hybrid DFT (HSE06) run on AlMgSr₂ (space group R3m) finished: theoretical band gap = 0.00 eV
hybrid DFT (HSE06) run on Rh₄YP₃ (space group P4/mmm) finished: density of states within about 0.2 eV of the Fermi level = 0.299 states/eV per atom
rev-vdW-DF2 run on SiP (silicon monophosphide) (space group R3m), uniaxial strain ∥ [1-100]: +3% finished: lattice constant a = 3.605 Å, lattice constant c = 22.48 Å, density = 2.368 g/cm³, mean distance to the nearest neighbour = 2.287 Å, shortest distance from Si to its first shell of neighbours = 2.286 Å, longest distance from Si to its first shell of neighbours = 2.371 Å; vs measured: unstrained SiP (Cmc21): density = 2.4 g/cm³ (powder)
hybrid DFT (HSE06) run on AuRb₃Br₂ (space group Immm) finished: volume = 43.5 Å³/atom
DFT (PBEsol) run on LaNiCu2 (space group R3m) finished: elastic constant C13 = 55.05 GPa, elastic constant C33 = 139.0 GPa, elastic constant C44 = 18.75 GPa, Poisson's ratio (Hill average) = 0.347, longitudinal speed of sound in a polycrystal = 4.144 km/s, transverse speed of sound in a polycrystal = 2.007 km/s
DFT (PBEsol) run on Ca₂SrN₂ (space group P-3m1) (remark: without LO-TO splitting) finished: highest zone-center phonon frequency = 396 cm-1
BEEF-vdW run on NiAg2Zn3 (space group P4/mmm) finished: volume = 15.3 Å³/atom
DFT (PBEsol) run on K₃TeO₃F₃ (space group R3) finished: bulk modulus = 34 GPa
WC run on In₂Te (space group P-3m1) finished: theoretical band gap = 0.00 eV
HISS run on VTiB₄ (space group Immm) finished: density of states within about 0.2 eV of the Fermi level = 0.219 states/eV per atom
DFT (PBEsol) run on CdMgF₄ (space group I4₁md) finished: static dielectric constant = 7.1
TM run on MoWTa₂ (space group F-43m) finished: theoretical band gap = 0.00 eV
DFT (PBEsol) run on Pt₂HfLaGe₂ (space group P-3m1) finished: bulk modulus = 131 GPa
DFT (r2SCAN) run on Cu4SnPbS6 (space group Cm) finished: formation energy = -0.40 eV/atom
rVV10 run on NiC₂N₂SeS (space group Cm) (remark: doubtful) finished: mean electron effective mass = 1.27 m_e
rSCAN run on AlB2-type titanium diboride (space group P6/mmm), under biaxial strain of +2.4% in the (10-10) plane finished: theoretical band gap = 0.00 eV; vs measured: unstrained TiB2 (P6/mmm): band gap = 0 eV (a metal, no gap)
PBE0 run on Mg₂K₂Si₂O₇ (space group P-31m) finished: theoretical smallest direct gap = 7.814 eV
MS-B86bl run on Ga3Sn (space group Pm-3m) finished: formation energy = 0.04 eV/atom
DFT (PBEsol) run on Bi₂Al₂In₃ (space group C2/m) finished: density of states within about 0.2 eV of the Fermi level = 0.430 states/eV per atom
DFT (r2SCAN) run on AuRbCsCl (space group F-43m) finished: lowest optical phonon at the zone centre (negative if imaginary) = 58.98 cm⁻¹
hybrid DFT (HSE06) run on SnSc₂C (space group R-3m) finished: density of states within about 0.2 eV of the Fermi level = 0.287 states/eV per atom, mean Fermi velocity = 6.337 10⁵ m/s
DFT (r2SCAN) run on Cd7Se5Te2 (space group R3m) finished: hole mass (harmonic mean over directions) = 0.325 m_e
HSE06+BSE run on coesite (silicon(IV) oxide) (space group C2/c) finished: binding energy of the lowest direct exciton = 1.016 eV, refractive index at 589 nm with excitons = 1.644; vs measured: refractive index = 1.599 (coesite, monoclinic, at 589 nm); SiO2 (α-quartz, P3121): exciton binding energy = 0.6 eV (single crystal, approximate, absorption edge minus first exciton peak)
rVV10 run on WTaSe₂Te₂ (space group P-6m2) finished: volume = 24.6 Å³/atom
PBEsol+SOC run on spinel MgV2O4 (space group Fd-3m), +2% biaxial strain in the (001) plane (remark: not the ground state) finished: net magnetic moment = 0.56 μB/atom
HISS run on Ta2WGe6 (space group C222) finished: density of states within about 0.2 eV of the Fermi level = 0.175 states/eV per atom
r2SCAN+D3(BJ)-ATM run on MgAl2GeO6 (space group R3), on the lattice of MgAl2SnO6 finished: mean electronic relative permittivity = 3.379, long-wavelength refractive index (mean over directions) = 1.838, birefringence (extraordinary less ordinary index) = -0.034
DD-PBE0 run on GaZnAgTe₃ (space group P1) finished: theoretical band gap = 0.63 eV
r2SCAN+D3(BJ) run on Hf2SnS4Se2 (space group P3m1) (remark: without LO-TO splitting) finished: highest zone-center phonon frequency = 341 cm-1
DFT (r2SCAN) run on HgMg₃Te₄ (space group R3m) finished: formation energy = -0.84 eV/atom
hybrid DFT (HSE06) run on Fe₇MnN₂ (space group I4/mmm) (remark: not the ground state) finished: net magnetic moment = 2.35 μB/atom
BLYP run on Cu2ScAlSe4 (space group I-42m), +1.5% biaxial strain in the (001) plane finished: volume = 25.1 Å³/atom